DFT results

Task: estimate the rev-vdW-DF2 result for CO adsorbed on Ru(0001) precovered with 9.8 CO per nm² (1.02 nm² cell).
Answer: shortest bond from adsorbate C to surface Ru 2.11 Å and C-O bond length within the adsorbate 1.18 Å